PdPt<sub>4</sub>Ni<sub>3</sub> in I4/mmm, +1% biaxial strain in the (110) plane by HSE06 → calculated band gap 0.00 eV
CsAuSe<sub>2</sub> in P4/mbm, at 1.5 GPa by HSE06 → lattice constant a 8.188 Å, lattice constant c 3.727 Å, density 6.485 g/cm³, mean distance to the nearest neighbour 2.773 Å, shortest distance from Au to its first shell of neighbours 2.475 Å, longest distance from Au to its first shell of neighbours 2.475 Å
Sc2YAlO6 in R-3 by SevenNet-0 (machine-learned potential) (remark: without LO-TO splitting) → highest zone-center phonon frequency 636 cm⁻¹
TiTaCoSi<sub>2</sub> in I-4m2 by SevenNet-0 (machine-learned potential) (remark: without LO-TO splitting) → highest zone-center phonon frequency 588 cm⁻¹
neon in Fm-3m by rVV10 (remark: doubtful: two programs disagree under rVV10) → volume 18.5 Å³ per atom
CoSnAl2 in Cmcm by HSE06 → lowest optical phonon at the zone centre (negative if imaginary) 76.21 cm⁻¹
NaCuPS<sub>4</sub> in I-4 by WC (remark: doubtful: the run may have ended in a false, metastable or unconverged electronic or spin state) → density of states within about 0.2 eV of the Fermi level 0.690 states/eV per atom, largest spin moment on one atom 0.000 μB
Pb5Se2I6 in C2/m by EV93 → calculated smallest direct gap 1.983 eV
Ba<sub>4</sub>PbSeI<sub>2</sub> in P2/m, -1.5% biaxial strain in the (001) plane by PBEsol → reflectance at 589 nm 23.12 %, refractive index at 589 nm 2.345, extinction coefficient at 589 nm 1.006, refractive index at 193 nm 1.588, extinction coefficient at 193 nm 1.508
COTe in R3m, at 2 GPa by HSE06+D3 → lowest optical phonon at the zone centre (negative if imaginary) 101.0 cm⁻¹
CuCdHgGaTe<sub>4</sub> in I-4 by GW (G0W0@HSE06) → calculated band gap 1.08 eV
CsYbF3 in Pm-3m by HLE17 (remark: 4f levels left out) → median energy of the optical transitions 15.40 eV
RbZrBr3 in P63/mmc by LDA → formation energy -1.78 eV per atom
Sc6SnGeS4 in C2/m, +2% uniaxial strain along [010] by r²SCAN → volume 19.6 Å³ per atom
TiTa<sub>3</sub>SSe<sub>7</sub> in Pm by r²SCAN → calculated band gap 0.00 eV
CaRuPb2O6 in R-3, +4.5% uniaxial strain along [1-100] by LDA → net magnetic moment 0.10 μB per atom
Co<sub>5</sub>Pd in P4/mmm, +1.5% biaxial strain in the (110) plane by PBEsol → net magnetic moment 1.42 μB per atom
Zn<sub>3</sub>Se<sub>2</sub>Te in P3m1 by HSE06 → calculated band gap 1.46 eV
FeIrAs in P-62m, on the lattice of FeCoAs by PBEsol → density of states within about 0.2 eV of the Fermi level 0.346 states/eV per atom, spin polarisation near the Fermi level -69.44 %, largest spin moment on one atom 1.976 μB, magnetocrystalline anisotropy (positive for an easy axis) -0.386 meV/atom, magnetocrystalline anisotropy per volume (positive for an easy axis) -5.217 MJ/m³, orbital moment of the most magnetic element 0.014 μB
calcium arsenide in P6<sub>3</sub>/mmc by HSE06 → calculated smallest direct gap 2.267 eV, median energy of the optical transitions 4.769 eV
Rb<sub>2</sub>PbI<sub>4</sub> in C2/m by HSE06 → calculated band gap 3.24 eV
Cd<sub>2</sub>SnGeP<sub>3</sub>As in Pm by MACE-MPA-0 (machine-learned potential) → bulk modulus 54 GPa
RhCo4 in I4/m by PET-OMat-S (machine-learned potential) (remark: without LO-TO splitting) → highest zone-center phonon frequency 226 cm⁻¹
Tl<sub>6</sub>WO<sub>12</sub> in R-3 by HSE06 → calculated smallest direct gap 1.372 eV, median energy of the optical transitions 5.793 eV